Simulation summary

Compound; Space group; System; Theory; Result
NaBaPdH3; P63/mmc, #194; Na-site Li (LiNa), on 1 of 6 sublattice sites; PBE0@PBE; "calculated widest gap near the Fermi level 3.035 eV; calculated gap between filled and empty levels 3.035 eV"
Ni2AsBi; P-6m2, #187; (11-20) slab, 3.8-Å-thick slab; GGA-PBEsol; surface energy 0.63 J/m²